Computed values

crystal & system & functional & remark & C_Q (e²qQ/h) of ¹⁷O [MHz] \\
\hline
amorphous InGaZnO₄ & O atom (bonded to 2 In and 2 Ga at 1.86 to 2.34 Å), defect-free quenched configuration #5 & HSE06 on r2SCAN geometries & such values missed their lab check; a learned potential made the glass & 3.36 \\